Computed values

- Fe4IrAl5 [P4/mmm]: PBEsol+SOC magnetic moment 0.3 μ_B/atom
- VPt2S6 [R-3], spins alternating (10-11) planes: r2SCAN magnetic moment 0.0 μ_B/atom
- MnPdP [P-62m]: r2SCAN (remark: not the ground state) magnetic moment 1.3 μ_B/atom
- CrPd2 [Cmcm]: PBEsol (remark: not the ground state) magnetic moment 1.0 μ_B/atom
- FeCuGe [Cmcm], on the lattice of FeCuSi: HSE06 magnetic moment 0.0 μ_B/atom
- YFe2S6 [P-31m]: r2SCAN magnetic moment 0.5 μ_B/atom
- iron monosilicide [P6/mmm]: TM magnetic moment 0.6 μ_B/atom; vs measured: FeSi (phase not stated): saturation moment per atom 0.1 μB (5 K, disordered alloy, per Fe atom, magnetisation measurements)
- CoPdAu2In [P3m1], +1% uniaxial strain along [0001]: HISS magnetic moment 0.0 μ_B/atom
- ZnCuHf2O6 [R3]: r2SCAN magnetic moment 0.1 μ_B/atom
- Co4PtNi [P-6m2]: HSE06 magnetic moment 1.6 μ_B/atom
- Fe3Co2Ni7 [C2], +1% biaxial strain in the (001) plane: HSE06 magnetic moment 1.5 μ_B/atom
- GdTlSe2 [R-3m]: PBEsol magnetic moment 1.8 μ_B/atom
- iron cyanamide [Cmcm]: PBEsol+SOC magnetic moment 0.0 μ_B/atom
- TiCrIrZn [F-43m], -1% uniaxial strain along [001]: PBEsol+SOC magnetic moment 0.7 μ_B/atom
- Ti2Fe2Ir2SnAl [P-4m2], -3% uniaxial strain along [110]: PBEsol+SOC magnetic moment 0.1 μ_B/atom
- VW3S7Te [P3m1]: r2SCAN magnetic moment 0.1 μ_B/atom
- PuIr3B2 [P6/mmm], +0.8% biaxial strain in the (0001) plane: HSE12s magnetic moment 0.9 μ_B/atom
- Ca2RuPtO6 [C2/m]: PBEsol magnetic moment 0.2 μ_B/atom
- PuPt2Si2 [P4/nmm], +1.5% biaxial strain in the (001) plane: PBEsol (remark: not the ground state) magnetic moment 1.1 μ_B/atom
- Np2Te5 [P42/nmc], +1.5% uniaxial strain along [110], other dimensions held: r2SCAN magnetic moment 1.0 μ_B/atom
- Co2CrGaO6 [R3], -1.6% biaxial strain in the (0001) plane: HSE03 magnetic moment 0.3 μ_B/atom
- V2Ti2O7 [Fd-3m], on the lattice of Al2Ti2O7: PBEsol magnetic moment 0.4 μ_B/atom
- V3WNi3Si5 [R3m]: PBEsol magnetic moment 0.1 μ_B/atom
- Ni5Ge [C2/m]: r2SCAN magnetic moment 0.3 μ_B/atom